Computed values

| Crystal | Method | Shear modulus (Hill average) [GPa] | Young's modulus (Hill average) [GPa] | Largest spin moment on one atom [μB] | Poisson's ratio (Hill average) | Longitudinal speed of sound in a polycrystal [km/s] | Transverse speed of sound in a polycrystal [km/s] |
|---|---|---|---|---|---|---|---|
| cubic CsVF3 | GAM | 34.39 | 87.41 | 2.735 | 0.271 | 4.768 | 2.673 |